First-principles data

bare Co(0001) surface, ordered monolayer of the thiol C6H5F9S (R-SH → RS* + ½ H2, R = 1H,1H,2H,2H-perfluorohexyl), 3.17 molecules per nm², 1 per cell | rev-vdW-DF2 (remark: not checked against measurements) | monolayer formation energy per molecule from the uncoated substrate and the vapor (negative values favorable) -2.09 eV | area-normalized reaction energy with respect to the uncoated substrate and the vapor (negative values favorable) -6.6 eV/nm² | work function of the bare surface 5.23 eV
bare Cu(100), ordered monolayer of the alcohol C12H26O (R-OH → RO* + ½ H2, R = dodecyl), 4.51 molecules per nm², 2 per cell | optB88-vdW on rev-vdW-DF2 geometries (remark: not checked against measurements) | monolayer formation energy per molecule from the uncoated substrate and the vapor (negative values favorable) -1.83 eV